Calculated properties

GGA-PBEsol predicts that CuIn3As2S2 (space group P-4m2, no. 115) has an elastic stiffness constant C44 of 32.44 GPa, a polycrystalline Poisson's ratio ν (Hill average) of 0.327, a polycrystalline longitudinal sound velocity of 4.273 km/s, a polycrystalline shear wave velocity of 2.165 km/s and a θ_D^el of 249.4 K. SevenNet-0 (machine-learned potential) gives KGeO3 (space group P4mm) (remark: doubtful: the cell is unstable against strain in DFT) an elastic stiffness constant C44 of 17.04 GPa, a polycrystalline Poisson's ratio ν (Hill average) of 0.368, a polycrystalline longitudinal sound velocity of 5.217 km/s, a polycrystalline shear wave velocity of 2.382 km/s and a θ_D^el of 325.9 K. HISS gives MgZrIrCu (space group F-43m) an elastic stiffness constant C44 of 72.59 GPa, a polycrystalline Poisson's ratio ν (Hill average) of 0.347, a polycrystalline longitudinal sound velocity of 4.758 km/s, a polycrystalline shear wave velocity of 2.303 km/s and a θ_D^el of 304.4 K. SevenNet-l3i5 (machine-learned potential) gives WNb5C6 (space group P-6m2, no. 187) an elastic stiffness constant C44 of 112.2 GPa, a polycrystalline Poisson's ratio ν (Hill average) of 0.287, a polycrystalline longitudinal sound velocity of 7.254 km/s, a polycrystalline shear wave velocity of 3.963 km/s and a θ_D^el of 581.8 K. GGA-PBEsol gives MgCdHg3Se5 (space group R3m, no. 160) an elastic stiffness constant C44 of 12.39 GPa, a polycrystalline Poisson's ratio ν (Hill average) of 0.370, a polycrystalline longitudinal sound velocity of 3.223 km/s, a polycrystalline shear wave velocity of 1.465 km/s and a θ_D^el of 161.6 K. PET-OMat-S (machine-learned potential) predicts that Cu4SiP (space group R-3m) has an elastic stiffness constant C44 of 42.85 GPa, a polycrystalline Poisson's ratio ν (Hill average) of 0.339, a polycrystalline longitudinal sound velocity of 5.209 km/s, a polycrystalline shear wave velocity of 2.569 km/s and a θ_D^el of 357.2 K. EAM (force field) gives MoPt2Cu (space group P4/mmm, no. 123) an elastic stiffness constant C44 of 74.36 GPa, a polycrystalline Poisson's ratio ν (Hill average) of 0.388, a polycrystalline longitudinal sound velocity of 4.024 km/s, a polycrystalline shear wave velocity of 1.723 km/s and a θ_D^el of 238.7 K. MACE-MPA-0 (machine-learned potential) predicts that LaCo2Ga2 (space group I4/mmm, no. 139) has an elastic stiffness constant C44 of 31.76 GPa, a polycrystalline Poisson's ratio ν (Hill average) of 0.325, a polycrystalline longitudinal sound velocity of 4.181 km/s, a polycrystalline shear wave velocity of 2.128 km/s and a θ_D^el of 272.2 K. SevenNet-0 (machine-learned potential) gives CdNbIr2 (space group P4/mmm, no. 123) an elastic stiffness constant C44 of 31.73 GPa, a polycrystalline Poisson's ratio ν (Hill average) of 0.417, a polycrystalline longitudinal sound velocity of 3.974 km/s, a polycrystalline shear wave velocity of 1.502 km/s and a θ_D^el of 198.9 K. MACE-MPA-0 (machine-learned potential) gives In3NAsSb (space group P3m1, no. 156) an elastic stiffness constant C44 of 13.32 GPa, a polycrystalline Poisson's ratio ν (Hill average) of 0.377, an empirical-model Hv of 2.146 GPa, a polycrystalline longitudinal sound velocity of 3.530 km/s, a polycrystalline shear wave velocity of 1.570 km/s and a θ_D^el of 176.6 K. PET-MAD-S 1.6 (machine-learned potential) predicts that In5GaP4Bi2 (space group P3m1, no. 156) has an elastic stiffness constant C44 of 22.16 GPa, a polycrystalline Poisson's ratio ν (Hill average) of 0.309, a polycrystalline longitudinal sound velocity of 3.804 km/s, a polycrystalline shear wave velocity of 2.000 km/s and a θ_D^el of 218.1 K. LDA predicts that InGa3P2Sb2 (space group R3m, no. 160) has an elastic stiffness constant C44 of 29.13 GPa, a polycrystalline Poisson's ratio ν (Hill average) of 0.267, an empirical-model Hv of 5.253 GPa, a polycrystalline longitudinal sound velocity of 4.570 km/s, a polycrystalline shear wave velocity of 2.578 km/s and a θ_D^el of 292.1 K. GFN1-xTB (tight binding) predicts that Al3PAs2 (space group P63mc, no. 186) has an elastic stiffness constant C44 of 24.91 GPa, a polycrystalline Poisson's ratio ν (Hill average) of 0.303, an empirical-model Hv of 4.688 GPa, a polycrystalline longitudinal sound velocity of 5.707 km/s, a polycrystalline shear wave velocity of 3.035 km/s and a θ_D^el of 363.1 K. MACE-MPA-0 (machine-learned potential) predicts that CaAg4P2 (space group R-3m) has an elastic stiffness constant C44 of 21.15 GPa, a polycrystalline Poisson's ratio ν (Hill average) of 0.370, a polycrystalline longitudinal sound velocity of 3.678 km/s, a polycrystalline shear wave velocity of 1.671 km/s and a θ_D^el of 209.8 K. SevenNet-l3i5 (machine-learned potential) predicts that Y2InP (space group R-3m, no. 166) has an elastic stiffness constant C44 of 50.99 GPa, a polycrystalline Poisson's ratio ν (Hill average) of 0.291, a polycrystalline longitudinal sound velocity of 4.601 km/s, a polycrystalline shear wave velocity of 2.496 km/s and a θ_D^el of 279.7 K. MACE-MPA-0 (machine-learned potential) gives BaAu3Ag2 (space group P6/mmm) an elastic stiffness constant C44 of 21.45 GPa, a polycrystalline Poisson's ratio ν (Hill average) of 0.351, a polycrystalline longitudinal sound velocity of 2.836 km/s, a polycrystalline shear wave velocity of 1.357 km/s and a θ_D^el of 159.7 K. SevenNet-0 (machine-learned potential) gives CsRbLa2O4 (space group P-6m2) an elastic stiffness constant C44 of 13.58 GPa, a polycrystalline Poisson's ratio ν (Hill average) of 0.322, a polycrystalline longitudinal sound velocity of 4.139 km/s, a polycrystalline shear wave velocity of 2.121 km/s and a θ_D^el of 257.3 K. PET-OMat-S (machine-learned potential) predicts that MoGeSi (space group P4/mmm, no. 123) has an elastic stiffness constant C44 of 146.3 GPa, a polycrystalline Poisson's ratio ν (Hill average) of 0.184, a polycrystalline longitudinal sound velocity of 6.963 km/s, a polycrystalline shear wave velocity of 4.335 km/s and a θ_D^el of 584.1 K. SevenNet-l3i5 (machine-learned potential) predicts that MgCdZn2S4 (space group R3m, no. 160) has an elastic stiffness constant C44 of 18.00 GPa, a polycrystalline Poisson's ratio ν (Hill average) of 0.345, a polycrystalline longitudinal sound velocity of 4.939 km/s, a polycrystalline shear wave velocity of 2.401 km/s and a θ_D^el of 285.0 K. PET-MAD-S 1.6 (machine-learned potential) predicts that BeHg3Te4 (space group P-4m2, no. 115) has an elastic stiffness constant C44 of 22.86 GPa, a polycrystalline Poisson's ratio ν (Hill average) of 0.332, a polycrystalline longitudinal sound velocity of 2.986 km/s, a polycrystalline shear wave velocity of 1.496 km/s and a θ_D^el of 157.5 K. PET-MAD-S 1.6 (machine-learned potential) gives Ti2MoNbC4 (space group P4mm, no. 99) an elastic stiffness constant C44 of 123.6 GPa, a polycrystalline Poisson's ratio ν (Hill average) of 0.246, a polycrystalline longitudinal sound velocity of 8.451 km/s, a polycrystalline shear wave velocity of 4.906 km/s and a θ_D^el of 740.1 K. PET-OMAD-S (machine-learned potential) predicts that SrPbSSe (space group R3m, no. 160) has an elastic stiffness constant C44 of 39.51 GPa, a polycrystalline Poisson's ratio ν (Hill average) of 0.272, a polycrystalline longitudinal sound velocity of 3.723 km/s, a polycrystalline shear wave velocity of 2.084 km/s and a θ_D^el of 227.9 K. PET-MAD-S 1.6 (machine-learned potential) gives CsZnBiF6 (space group P312, no. 149) an elastic stiffness constant C44 of 11.09 GPa, a polycrystalline Poisson's ratio ν (Hill average) of 0.386, a polycrystalline longitudinal sound velocity of 2.907 km/s, a polycrystalline shear wave velocity of 1.252 km/s and a θ_D^el of 152.9 K. SevenNet-0 (machine-learned potential) predicts that Nb4ZnAlC2 (space group P-6m2) has an elastic stiffness constant C44 of 52.69 GPa, a polycrystalline Poisson's ratio ν (Hill average) of 0.348, a polycrystalline longitudinal sound velocity of 5.548 km/s, a polycrystalline shear wave velocity of 2.676 km/s and a θ_D^el of 364.5 K. SevenNet-0 (machine-learned potential) predicts that Ba3Sc2Cu2O5Se2 (space group I4/mmm, no. 139) (remark: doubtful: the cell is unstable against strain in DFT) has an elastic stiffness constant C44 of 32.73 GPa, a polycrystalline Poisson's ratio ν (Hill average) of 0.298, a polycrystalline longitudinal sound velocity of 4.528 km/s, a polycrystalline shear wave velocity of 2.429 km/s and a θ_D^el of 308.5 K. GGA-PBEsol gives MgZn2As2 (space group P-3m1) an elastic stiffness constant C44 of 24.03 GPa, a polycrystalline Poisson's ratio ν (Hill average) of 0.291, a polycrystalline longitudinal sound velocity of 4.554 km/s, a polycrystalline shear wave velocity of 2.473 km/s and a θ_D^el of 309.3 K. PET-OMAD-S+D3(BJ) (machine-learned potential) predicts that In3Ga2Al2Sb7 (space group R3m, no. 160) has an elastic stiffness constant C44 of 20.53 GPa, a polycrystalline Poisson's ratio ν (Hill average) of 0.299, an empirical-model Hv of 3.585 GPa, a polycrystalline longitudinal sound velocity of 3.888 km/s, a polycrystalline shear wave velocity of 2.082 km/s and a θ_D^el of 222.6 K. EAM (force field) predicts that Pt3Ag2Cu (space group P-3m1) has an elastic stiffness constant C44 of 41.04 GPa, a polycrystalline Poisson's ratio ν (Hill average) of 0.367, a polycrystalline longitudinal sound velocity of 3.941 km/s, a polycrystalline shear wave velocity of 1.808 km/s and a θ_D^el of 248.2 K. PET-MAD-S 1.6 (machine-learned potential) gives Na2SnGeI6 (space group R3, no. 146) an elastic stiffness constant C44 of 5.98 GPa, a polycrystalline Poisson's ratio ν (Hill average) of 0.184, a polycrystalline longitudinal sound velocity of 1.737 km/s, a polycrystalline shear wave velocity of 1.081 km/s and a θ_D^el of 103.7 K. PET-OMat-S (machine-learned potential) predicts that YOsGe3 (space group I4mm) has an elastic stiffness constant C44 of 30.61 GPa, a polycrystalline Poisson's ratio ν (Hill average) of 0.355, a polycrystalline longitudinal sound velocity of 4.192 km/s, a polycrystalline shear wave velocity of 1.988 km/s and a θ_D^el of 246.8 K. SevenNet-l3i5 (machine-learned potential) predicts that YNiZn4 (space group R3m, no. 160) (remark: doubtful: the cell is unstable against strain in DFT) has an elastic stiffness constant C44 of 11.56 GPa, a polycrystalline Poisson's ratio ν (Hill average) of 0.432, a polycrystalline longitudinal sound velocity of 3.807 km/s, a polycrystalline shear wave velocity of 1.315 km/s and a θ_D^el of 175.8 K. MACE-MPA-0 (machine-learned potential) predicts that ZnIrF6 (space group R-3) has an elastic stiffness constant C44 of 29.29 GPa, a polycrystalline Poisson's ratio ν (Hill average) of 0.190, a polycrystalline longitudinal sound velocity of 3.156 km/s, a polycrystalline shear wave velocity of 1.952 km/s and a θ_D^el of 265.9 K.